Computed values

compound; symmetry; case; functional; remark; result
tetragonal MgZn3Zr4Rh4; I4mm; -2.4% strain along the [001] axis, no transverse cell relaxation; optB88-vdW; -; calculated VBM–CBM gap 0.0 eV
monoclinic GeSn4C; Cm; 1.5 GPa; GGA-PBEsol; without LO-TO splitting; ω_max(Γ) 605 cm-1
rhombohedral SnZrBr6; R-3; -; HSE; without LO-TO splitting; ω_max(Γ) 200 cm-1
cubic ordered SrBr0.25Cl1.75; P-43m; -; GGA-PBEsol; -; ΔHf -2.5 eV per atom
Mo2SSeTe2; R3m; +1.2% biaxial strain in the (0001) plane; DFT-LDA; -; calculated VBM–CBM gap 0.1 eV
Al3P2N; P-4m2; -; r²SCAN+D4; -; ΔHf -0.8 eV per atom
monoclinic LuScSe2O6F2; Pm; -; SevenNet-0 (machine-learned potential); -; ΔHf -2.4 eV per atom
tetragonal CaAgAsO4; I-4; -; MACE-MPA-0 (machine-learned potential); -; "arithmetic mean of the Voigt and Reuss shear moduli 9.28 GPa; VRH-averaged elastic modulus E 26.06 GPa; C11 63.46 GPa; C12 41.32 GPa; C13 40.46 GPa; C33 46.36 GPa"
trigonal Sr3Ag2Mg2P4; P-3m1; -; GGA-PBEsol; without LO-TO splitting; ω_max(Γ) 332 cm-1
HfMnAu4; C2/m; +4.5% shear strain between [010] and [100]; DFT-LDA; -; "density of states within about 0.2 eV of the Fermi energy 0.411 states/eV per atom; spin polarization ratio near the Fermi energy 24.77 %; highest spin moment of any atom 3.858 μ_B"
triclinic HfZrTiTeS5; P1; -; r²SCAN+D3(BJ); -; V/N 23 Å³/atom
orthorhombic MgHgZnSe3; Pmm2; -; PET-OMat-S (machine-learned potential); -; "softest optical mode frequency at q = 0 (negative if unstable) 23.24 cm-1; average lattice thermal conductivity at room temperature 1.758 W m⁻¹ K⁻¹; κl,avg (300 K, no isotope scattering) 1.794 W m⁻¹ K⁻¹"